First-principles data

gas-phase protolysis Pt(CH3)2(cod) + PH3 → Pt(CH3)(PH2)(cod) + CH4, cod: 1,5-cyclooctadiene | PW6B95-D3(BJ)//ωB97X-D3(BJ) (remark: the same calculation in ωB97M-V missed its lab check on activation energies) | TS enthalpy at 298 K relative to separated reactants (singlet pathway, step 1 of 2): 91.6 kJ mol⁻¹